First-principles data

Within r2SCAN-D4//rev-vdW-DF2, solid Co(C8H12)(C9H7) (C8H12 has SMILES CC1=C(C)C(C)=C1C, C9H7 has SMILES c1cc[c-]2cccc2c1) (molecular crystal, space group P21, 2 formula units per primitive cell) (remark: the same calculation in rev-vdW-DF2 missed its lab check on differences between like compounds; melting and decomposition are ignored; this method overstates metal-organics' vapor pressures, on average over tenfold; a very soft mode may overstate the entropy and pressure) is found to have a common logarithm of the equilibrium vapor pressure in Pa at 25 °C of 0.8.

The reaction C2H5* + H* → C2H6(g) (recombinative desorption) at two bonded surface atoms (Ga-C2H5 and As-H) on otherwise clean GaAs(111)A 2×2 surface (1.66 nm² cell) was studied in HSE06-D3(BJ)//r2SCAN+rVV10 (remark: not checked against measurements), where its reaction energy ΔEr to the isolated products equals -0.36 eV, its reaction energy with products still adsorbed equals -0.65 eV and its energy required to desorb the gaseous product equals 0.29 eV.

Within transition-state theory on RPBE//r2SCAN+rVV10, the ligand transfer Cl* + Hhfac → hfac* + HCl, which hands hfac to a top La atom (originally bonded to 8 Cl) on (10-10)-oriented LaCl3 surface (1.96 nm² cell) (remark: r2SCAN+rVV10 missed its lab check on barriers) is found to have a log10(rate/s⁻¹) per free site, from the gas at 1 Torr and 150 °C of -8.2, a log10(rate/s⁻¹) per free site, from the gas at 1 Torr and 250 °C of -6.6 and a log10(rate/s⁻¹) per free site, from the gas at 1 Torr and 350 °C of -5.5.

An O atom (neighbours Ga at 1.84 Å (which has 4 O), Ga at 1.87 Å (4 O), Ga at 1.93 Å (5 O)) in amorphous Ga-Zn-O with Ga:Zn = 5:1 (defect-free, quenched sample 2, 1 eV broadening, energy scale calibrated to ZnO's measured peak) was studied in r2SCAN with half a core hole (remark: not checked against measurements; a learned potential made the glass), where its maximum cross-section σ_max of the 1st of 3 O K-edge absorption peaks equals 1.21 Mb, its σ_abs at O K-edge peak 2 of 3 equals 1.01 Mb and its photoabsorption cross-section σ at the 3rd of 3 O K-edge peaks equals 0.53 Mb.

Within r2SCAN+rVV10, initially bare ZrN(100), after adsorbing 7.2 Cl per nm² (0.84 nm² cell) is found to have an E_vac − EF of 5.81 eV and a ΔΦ relative to the unmodified surface of 3.53 eV.

Within DFT (r2SCAN), He_i in trinickel silicide [Pm-3m] (under 1 bar of He, if no compound forms) (remark: not checked against measurements) is found to have a log₁₀ solubility of He (He/host atomic ratio) at 100 °C of -76.0, a log₁₀ solubility of He (He/host atomic ratio) at 400 °C of -44.8 and a log₁₀ solubility of He (He/host atomic ratio) at 800 °C of -30.4.

the aqueous conversion of [Ce(CH3O3S)(H2O)8]²⁺ (tricapped trigonal prismatic, doublet, ligand bound by 1 sulfuryl O) to [Ce(CH3O3S)(H2O)7]²⁺ (tricapped trigonal prismatic, doublet, ligand bound by 2 sulfuryl O) (balanced by liquid water; ligand, in any protonation state: methanesulfonate) was studied in PBE0-D3(BJ)/SMD//B3LYP-D4 with no outer waters (remark: not checked against measurements), where its Gibbs energy change under standard-state conditions at 25 °C equals -2.1 kJ/mol.

Mn_O in iridium oxide [P42/mnm] was studied in PBEsol on r2SCAN geometries (remark: not checked against measurements), where its Mn impurity formation energy, referenced to bulk Mn and O2 equals 4.47 eV.

An O atom (bonded to 4 In; 3.44 Å from the defect) at an O vacancy (charge 0; the missing O was bonded to 3 In and 1 Ga; nearest metals In at 1.8 Å, In at 2.0 Å, Ga at 2.1 Å, In at 2.7 Å and Ga at 3.7 Å) in amorphous In-Ga-O with In:Ga = 3:1 was studied in LAK on r2SCAN geometries (remark: such values missed their lab check; a learned potential made the glass; it may ionize in a larger cell), where its nuclear quadrupole coupling constant C_Q of ¹⁷O equals -3.19 MHz.

Vacancy-assisted Y migration in dititanium nitride [P42/mnm] (on Ti's site, paired with a vacancy of Ti) was studied in DFT (r2SCAN), where its magnetic moment of the yttrium atom in the minimum-energy configuration equals 0 μB, its relaxation volume Ω_rel of the lowest-energy state equals 7.2 Å^3 and its closest Y-N contact in the lowest-energy structure equals 2.19 Å.

Within r2SCAN-D4/SMD//B3LYP-D4, the aqueous cleavage of the Ge-O bond of Ge(OGeH3)(OH)2-OGeH3 (a cluster model of GeO2) by H2O2 (keeping its O-O bond) (3 further explicit waters, etchant at 1 mol/L, associative path) (remark: this method missed its lab check) is found to have a G(TS1) − G(separated reactants) for Ge–O bond formation with H transfer at 25 °C of 37.6 kJ/mol, a relative Gibbs energy of TS2 (hydrogen transfer, 25 °C, separated reactants as zero) of 36.8 kJ/mol and a ΔG‡ for Ge-O bond cleavage via TS3 measured from the separated reactants at 25 °C of 40.3 kJ/mol.

Within LAK on r2SCAN geometries, a Zn atom (bonded to 4 O; 3.69 Å from the defect) at an O vacancy (charge 0; the missing O was bonded to 1 Ga and 3 Zn; nearest metals Ga at 1.4 Å, Zn at 1.7 Å, Zn at 2.0 Å, Zn at 2.3 Å and Zn at 3.4 Å) in amorphous Ga-Zn-O with Ga:Zn = 1:5 (remark: such values missed their lab check; a learned potential made the glass) is found to have a ⁶⁷Zn C_Q of 22.1 MHz.

Within r2SCAN ΔSCF on r2SCAN+rVV10 geometries, an F atom (bonded to C; one of 6 alike) of intact adsorbed hexafluoroacetylacetone (enol) on bare Cu(111) (coverage 1.14 per nm²) (remark: not checked against measurements) is found to have a core-level F 1s binding-energy shift (relative to F bonded to C in gaseous Hhfac, a mean over 6 such atoms, after adding the adsorbate-free surface's work function) of -2.30 eV, an initial-state part of the F 1s shift (relative to F bonded to C in gaseous Hhfac, a mean over 6 such atoms, after adding the adsorbate-free surface's work function) of -0.34 eV and a final-state (screening) part of the F 1s shift (relative to F bonded to C in gaseous Hhfac, a mean over 6 such atoms, after adding the adsorbate-free surface's work function) of -1.96 eV.

Pt_Sr in tausonite (strontium titanate) was studied in DFT (r2SCAN) (remark: this charge state isn't settled), where its Pt–O nearest-neighbour bond length for charge +6 equals 1.97 Å, its Pt off-site displacement, q = +6 equals 0.82 Å, its Pt–O nearest-neighbour bond length for charge +5 equals 1.96 Å, its Pt off-site displacement, q = +5 equals 0.92 Å, its Pt–O nearest-neighbour bond length for charge +1 equals 2.06 Å and its Pt off-site displacement, q = +1 equals 0.98 Å.

(111) cleavage through a layer of interstitial H in iridium [Fm-3m] (15.63 H per nm² or 1 per primitive cell of the plane, neutral cell, cut between atomic planes 2.22 Å apart) was studied in PBEsol on rescaled r2SCAN geometries (remark: not checked against measurements), where its Griffith work of fracture after relaxation (both fracture surfaces together) equals 1.893 J/m2.

Within ωB97M-V//ωB97X-D3(BJ), gaseous W(CO)5(thf) (name: pentacarbonyl(tetrahydrofuran)tungsten) is found to have an E(cation, optimized) − E(cation, neutral geometry) of -0.30 eV and an energy change of the anion on relaxation from the neutral geometry (anion consists of weakly bound fragments) of -0.68 eV.

Within binary-encounter-Bethe (BEB) theory on G0W0 levels//ωB97X-D3(BJ), gaseous AlCl2(iPr-amd) (name: dichloro(N,N'-diisopropylacetamidinato)aluminium) (remark: not checked against measurements) is found to have an incident electron energy at maximum ionization cross section of 72 eV.

Within PBEsol ΔSCF on r2SCAN+rVV10 geometries, a Cl atom (in Cl3In; bonded to In; one of 2 alike) of reacted InCl3 (inserted into a surface Ge-Si bond) on dimerized (100) surface of Si0.5Ge0.5 with (2×1) periodicity and one hydrogen atom adsorbed on each dimer atom (coverage 0.82 per nm²) (remark: not checked against measurements; one random arrangement of the alloy; other products may be lower) is found to have a Cl 2p3/2 binding energy shift relative to Cl bonded to In in gas-phase InCl3 of -3.24 eV.

Within DFT-PBEsol, perovskite SrHfO3 with 1 La_Sr and 1 Na_Sr substitutions in 8 formula units (lowest arrangement found, stress-free, space group Pm, pseudocubic axes a ≤ b ≤ c) (remark: the same calculation in PBEsol on the r2SCAN+rVV10 structure missed its lab check) is found to have an electronic contribution to the permittivity along a of 4.44, an electronic dielectric constant ε∞ along b of 4.47 and a clamped-ion dielectric constant in the c direction of 4.47.

Sn on Al's site in α-Al2O3 [R-3c] (charge +1) was studied in PBEsol (partly with r2SCAN force constants) + T-matrix (remark: not checked against measurements; the defect's scattering is probably a little low; a charged defect's resonance can depend on the cell's size), where its ν_res, lowest resonant scattering frequency of phonons, sharp or broad, from phase shifts equals 4.6 THz.

gaseous Co(vtms)(CO)(NO) (name: carbonyl(nitrosyl)(vinyltrimethylsilane)cobalt) was studied in r2SCAN-D4//ωB97X-D3(BJ) (remark: not checked against measurements), where its VIE equals 7.42 eV, its adiabatic ionization potential with rearrangement of the cation equals 7.24 eV and its vertical detachment energy of the anion equals 1.96 eV.

Within r2SCAN+rVV10//rev-vdW-DF2, dissociation of one N(CH3)2 ligand from adsorbed Al(N(CH3)2)3, giving Al(N(CH3)2)2* and N(CH3)2*, on Al/Sc-terminated Al3Sc(111) at an I precoverage of 5.4 nm⁻² (2.03 nm² cell) (remark: the same calculation in rev-vdW-DF2 missed its lab check on clean surfaces' barriers; the surface itself rearranges) is found to have a barrier height from the adsorbed reactant to the transition state of 1.08 eV.

An N atom (bonded to 3 Ga at 1.84 to 1.86 Å; 0.0 Å from the defect's centre; 0.8 Å into the GaN from the interface at the N face (000-1) of GaN) at an N dangling bond (backed by three Ga) (charge -1; 0.8 Å into the GaN from the interface at the N face (000-1) of GaN) in a stack of Si3N4 on the polar faces of GaN was studied in r2SCAN ΔSCF on HSE06 geometries (remark: atoms' shifts narrowly missed their lab check; one small model of the interface), where its N 1s core-level shift relative to the same atom in the defect-free structure equals -2.60 eV.

Within hybrid DFT (HSE06), t-phase Hf0.5Zr0.5O2 (space group P42/nmc) with 12.5 cation% La and 6.25 cation% Mo (stress-free, one quasi-random Hf13Zr13La4Mo2O64 cell) (remark: not checked against measurements; the tetragonal cell is distorted, and is tetragonal only on average) is found to have a shortest pseudocubic lattice parameter of 5.154 Å, a pseudocubic lattice parameter bpc, with apc ≤ bpc ≤ cpc of 5.154 Å and a longest pseudocubic lattice parameter of 5.333 Å.